DFT results

A neutral Sb interstitial in Ga4As3Sb (I-42m) (32-atom cell) was studied in r2SCAN meta-GGA, where its max. displacement of host atoms equals 1.519 angstrom. Sn substituting for Nb (Sn$_\text{Nb}$) in NbS (niobium(II) sulfide) (No. 156) (1/18 substitution) was studied in HSE06 hybrid DFT, where its density of states within about 0.4 eV of the Fermi energy equals 0.504 states/eV per atom. Within DFT-LDA, a neutral O vacancy in Ba3SbO6 (R-3) (30-atom cell, from the pure elements) (remark: doubtful: it includes the strain energy of another functional's geometry) is found to have an E$_{f}$ of -0.21 eV. Pd substituting for Co (Pd$_\text{Co}$) in CoCu$_{2}$Ni (No. 156) (Pd doping level: 11.1%) was studied in GGA-PBEsol, where its a-axis length equals 2.488 angstrom, its unit-cell edge length c equals 8.204 angstrom, its mean dopant-site bond length (CN = 12) equals 2.535 angstrom and its per-atom volume change ΔV/V$_{0}$ equals 1.340 %. Ca$_{2}$Pd$_{2}$Sr (No. 127) was studied in GGA-PBEsol, where its compression modulus equals 42 GPa. A neutral Ca self-interstitial (Ca$_\text{i}$) in ordered Ba$_{0.25}$Ca$_{0.75}$Se (No. 194) (48-atom cell, chemical potentials of the pure elements) was studied in r2SCAN meta-GGA, where its E$_{f}$ equals 3.24 eV. Within MACE-MPA-0 (machine-learned potential), Ti2CrIr (P4/mmm) is found to have a modulus of rigidity (Hill average) of 82.58 GPa, an E$_{VRH}$ of 218.4 GPa, an elastic constant C$_{11}$ of 306.1 GPa, an elastic constant C$_{12}$ of 148.9 GPa, an elastic constant C$_{13}$ of 148.7 GPa and an elastic constant C$_{33}$ of 341.5 GPa. A (11$\bar{2}$0)-oriented surface of CNSn$_{2}$Zr$_{4}$ (No. 164) (8.3 Å thick) was studied in TASK, where its electron work function equals 2.93 eV. Within GGA-PBEsol, Au$_{2}$NSr$_{4}$ (No. 139) (remark: without LO-TO splitting) is found to have a top zone-centre optical mode of 299 cm-1. A (100)-oriented surface of Mo$_{4}$V (No. 12) (12.6 Å thick) was studied in HSE06 hybrid DFT (remark: doubtful: it includes the strain energy of another functional's geometry), where its specific surface energy equals 3.21 J m-2. A (0001)-oriented surface of MnNi$_{3}$ (No. 166) (10.1 Å thick) was studied in r2SCAN meta-GGA, where its specific surface energy equals 2.13 J m-2. Bi substituting for Sn (Bi$_\text{Sn}$) in IrSn$_{2}$Zr$_{6}$ (No. 189) (1/6 substitution) was studied in GGA-PBEsol, where its substitution energy equals 0.33 eV. The (10-10) surface of Fe3Al2Si (P63/mmc) (12.4 Å film) was studied in HSE06 hybrid DFT, where its density of states within about 0.2 eV of the Fermi energy equals 0.318 states/eV per atom, its spin polarization P close to the Fermi level equals -18.83 % and its maximum local spin moment equals 2.930 Bohr magnetons. Ni4Cu4AlIn5 (Amm2) was studied in GGA-PBEsol, where its formation energy equals -0.06 eV per atom. InGa6N4Sb3 (Cm) was studied in r2SCAN meta-GGA, where its ρ$_{calc}$ equals 6.177 g cm⁻³, its mean nearest-neighbour (NN) spacing equals 2.134 angstrom, its a-axis length equals 14.13 angstrom, its b equals 3.219 angstrom, its unit-cell edge length c equals 11.29 angstrom and its β angle of the conventional unit cell equals 91.29 degrees. Within GGA-PBEsol, Zn substituting for vanadium (Zn$_\text{V}$) in O$_{5}$TaV (No. 62) (1/4 substitution) (remark: doubtful) is found to have a calculated max. energy gap near E$_{F}$ of 1.945 eV. The (001) surface of Cr4SnS8 (F-43m) (15.0 Å film) was studied in HSEsol, where its net magnetic moment μ equals 0.92 μB per atom. Within r2SCAN meta-GGA, a neutral H interstitial in GaF3 (R-3c) (32-atom cell, F-rich) (remark: doubtful) is found to have an E$_{f}$ of 3.11 eV. Within Stillinger-Weber (force field), ordered Hg$_{0.2}$Zn$_{0.8}$S$_{0.6}$Se$_{0.4}$ (No. 44) (remark: without LO-TO splitting) is found to have a top zone-centre optical mode of 448 cm-1. Within HISS, a two-dimensional structure of NiO$_{8}$Pt$_{3}$ (No. 166) (N = 2 layers) is found to have an effective mass of electrons of 2.55 m_e. A (100)-oriented surface of InPd$_{4}$Sb$_{3}$ (No. 44) (8.1 Å thick) was studied in DFT-LDA (remark: doubtful: it includes the strain energy of another functional's geometry), where its specific surface energy equals 1.17 J m-2. A neutral In vacancy (V$_\text{In}$) in GaInTe$_{3}$ (No. 1) (periodic cell with 30 atoms) was studied in r2SCAN meta-GGA, where its mean outward NN displacement Δr around the defect equals -0.361 angstrom and its max. displacement of host atoms equals 0.905 angstrom. Ag$_{4}$CaP$_{2}$ (No. 136) was studied in GGA-PBEsol, where its formation energy equals -0.33 eV per atom. Within r2SCAN meta-GGA, a (100)-oriented surface of AsF$_{2}$OSbSr$_{2}$Ti$_{2}$ (No. 107) (4.0 Å thick) is found to have a specific surface energy of 0.92 J m-2.